First-principles data

Au$_2$Sr$_2$Sb(100) slab in Immm, #71, 11.4 Å film
functional: mBEEF
calculated band gap: 0.00 eV

In$_3$Rh$_2$Ti$_3$ in P-62m, #189, Nb$_{Ti}$ defect, 1 in 9
functional: r2SCAN+D3(BJ)
N(E) within ~0.4 eV of E$_F$: 0.600 states/eV per atom

Sc$_5$SiS$_4$ in I4/m, #87, Ga$_{Si}$ defect, 1 in 4
functional: DFT (r2SCAN)
ΔE$_{sub}$: 0.49 eV

Mg2GaAl2InO8 in Cm
functional: DFT (LDA)
remark: doubtful: it includes the strain energy of another functional's geometry
E$_{mix}$ (ref. Mg$_2$GaAl$_3$O$_8$ and Mg$_2$GaIn$_3$O$_8$, both R3m): 37.59 meV/atom

powellite (calcium molybdate), (001) surface plane, 5.7 Å film
functional: PET-MAD-S 1.6 (machine-learned potential)
surface formation energy: 0.52 J m-2

titanite-type CaGe$_2$O$_5$ in C2/c, #15, Ta$_{Ge}$ defect (6-fold site), 1 in 8
functional: PET-MAD-S 1.6 (machine-learned potential)
ΔE$_{sub}$: -3.82 eV

Mo$_2$WTa in Immm, #71
functional: r2SCAN+SOC
volume per atom: 16.2 Å³ per atom

dreyerite (BVO), Ni$_{Bi}$ defect, 1 in 8
functional: BEEF-vdW
total magnetization of the cell: 2.999 μ_B
largest atomic spin magnetic moment: 1.771 μ_B

Sn$_3$GaCu$_4$Sr$_2$ in P-4m2, #115, neutral Ga$_{Sn}$ defect (4-fold site), 30-atom cell
functional: DFT (r2SCAN)
mean outward displacement of first-shell atoms from the defect site: -0.109 angstrom
greatest distance moved by any host atom: 0.111 angstrom

Pd2Se3 in Cmcm, sheet, 3 layers
functional: HSE06+D3
electron affinity χ: 4.32 eV

V$_2$PtS$_6$ in C2/m, #12, 2D sheet, 1 layer
functional: rVV10
formation energy: -0.67 eV/atom

Sn$_2$Cs$_4$BrCl$_3$I$_4$ in C2/m, #12
functional: DFT (LDA)
formation energy: -1.77 eV/atom

AgScRb$_2$F$_6$ in R-3, #148, neutral Sc$_{Ag}$ defect, 40-atom cell
functional: mTASK
remark: doubtful
total magnetization of the cell: 0.000 μ_B

zirconium tungstate in P-3m1, #164
functional: r2SCAN+D3(BJ)
minimum optical phonon frequency ω$_{min}$ at the Γ point (imaginary modes negative): 27.80 cm^-1

NbCrN in P4/nmm
functional: PBEsol+DMFT
largest persistent d-electron local moment in the paramagnet: 0.155 μ_B
largest instantaneous d-electron local moment: 1.917 μ_B

Sn$_2$Ge$_5$C in Pm, #6
functional: DFT (r2SCAN)
unit cell dimension a: 6.917 angstrom
lattice constant b: 3.977 angstrom
unit-cell edge length c: 6.983 angstrom